First-principles data

At the r2SCAN meta-GGA level, a solid solution of ruthenium in copper at a temperature of 550 K shows a GB segregation free energy of -0.175 eV, a segregation energy at the most favorable site of -0.251 eV and a misfit volume ΔV of 3.06 Å3.
According to r2SCAN meta-GGA, a solid solution of chromium in copper at a temperature of 550 K has a GB segregation free energy of -0.311 eV, a segregation energy at the most favorable site of -0.399 eV and a misfit volume ΔV of 3.88 Å3.
According to r2SCAN meta-GGA, Bi in Cu at 550 K has a GB segregation free energy of -1.05 eV, a segregation energy at the most favorable site of -1.52 eV and a misfit volume ΔV of 16.3 Å3.
According to r2SCAN meta-GGA, a solid solution of strontium in copper at a temperature of 500 K has a GB segregation free energy of -1.96 eV, a segregation energy at the most favorable site of -2.33 eV and a misfit volume ΔV of 20.6 Å3.
According to r2SCAN meta-GGA, a solid solution of hydrogen in copper at a temperature of 600 K has a GB segregation free energy of -0.212 eV, a segregation energy at the most favorable site of -0.298 eV and a misfit volume ΔV of 2.89 Å3.
At the r2SCAN meta-GGA level, a solid solution of nickel in aluminum at a temperature of 600 K shows a GB segregation free energy of -0.637 eV, a segregation energy at the most favorable site of -0.988 eV and a misfit volume ΔV of -9.05 Å3.
At the r2SCAN meta-GGA level, a solid solution of potassium in silver at a temperature of 900 K shows a GB segregation free energy of -0.762 eV, a segregation energy at the most favorable site of -0.980 eV and a misfit volume ΔV of 15.1 Å3.
According to r2SCAN meta-GGA, a solid solution of calcium in copper at a temperature of 900 K has a GB segregation free energy of -1.30 eV, a segregation energy at the most favorable site of -1.51 eV and a misfit volume ΔV of 14.2 Å3.
At the r2SCAN meta-GGA level, I in Cu at 650 K shows a GB segregation free energy of -1.26 eV, a segregation energy at the most favorable site of -1.49 eV and a misfit volume ΔV of 16.4 Å3.
At the r2SCAN meta-GGA level, a solid solution of zinc in copper at a temperature of 550 K shows a GB segregation free energy of -0.129 eV, a segregation energy at the most favorable site of -0.183 eV and a misfit volume ΔV of 1.91 Å3.
According to r2SCAN meta-GGA, a solid solution of aluminum in copper at a temperature of 600 K has a GB segregation free energy of -0.137 eV, a segregation energy at the most favorable site of -0.232 eV and a misfit volume ΔV of 2.64 Å3.
According to r2SCAN meta-GGA, Li in Cu at 550 K has a GB segregation free energy of -0.234 eV, a segregation energy at the most favorable site of -0.238 eV and a misfit volume ΔV of 0.374 Å3.
According to r2SCAN meta-GGA, a solid solution of magnesium in copper at a temperature of 600 K has a GB segregation free energy of -0.460 eV, a segregation energy at the most favorable site of -0.618 eV and a misfit volume ΔV of 5.38 Å3.
According to r2SCAN meta-GGA, Br in Al at 600 K has a GB segregation free energy of -1.57 eV, a segregation energy at the most favorable site of -1.93 eV and a misfit volume ΔV of 12.8 Å3.
At the r2SCAN meta-GGA level, Hg in Cu at 900 K shows a GB segregation free energy of -0.485 eV, a segregation energy at the most favorable site of -0.887 eV and a misfit volume ΔV of 9.76 Å3.
According to r2SCAN meta-GGA, a solid solution of antimony in copper at a temperature of 550 K has a GB segregation free energy of -0.722 eV, a segregation energy at the most favorable site of -1.09 eV and a misfit volume ΔV of 11.6 Å3.
According to r2SCAN meta-GGA, a solid solution of barium in silver at a temperature of 750 K has a GB segregation free energy of -1.27 eV, a segregation energy at the most favorable site of -1.60 eV and a misfit volume ΔV of 26.1 Å3.
At the r2SCAN meta-GGA level, a solid solution of chlorine in copper at a temperature of 600 K shows a GB segregation free energy of -1.08 eV, a segregation energy at the most favorable site of -1.34 eV and a misfit volume ΔV of 8.57 Å3.
According to r2SCAN meta-GGA, Br in Cu at 600 K has a GB segregation free energy of -1.12 eV, a segregation energy at the most favorable site of -1.35 eV and a misfit volume ΔV of 11.8 Å3.